Calculations on Ti3AlC2 (space group P63/mmc) with GGA-PBEsol yield a resistivity at 300 K of a square wire 8 nm wide of 22.9 μΩ cm.
Calculations on Ti₂NbO₆ (space group P4₂/mnm) with r2SCAN+rVV10 yield a net moment of 0.11 μB per atom.
With phonons at Γ and the response to a field (r2SCAN), we obtain for Ag₃TaS₄ (space group P4̄3m) a static permittivity, as AMSET was given it of 4.8 and a polar phonon's effective energy of 36 meV.
With HSE, we obtain for CdZr2O5 (space group Cmcm) a static permittivity of 13.9.
With derived from Berry phases for the Born charges (r2SCAN+U), we obtain for Sr2NiWO6 (space group I4/m) a largest principal Born charge of W of 7.37 e.
Calculations on NiTi₄S₈ (space group C2/m) with r²SCAN yield an energy of formation of -1.42 eV per atom.
With r²SCAN, we obtain for Pd₃Sn₄ (space group C2/m) a volume of 20.6 Å³ per atom.
With r²SCAN, we obtain for LiPrTe (space group P4/nmm) a density of 5.95 g/cm³, an energy above competing phases of 61 meV/atom and a states at Fermi level of 0.49 per eV per atom.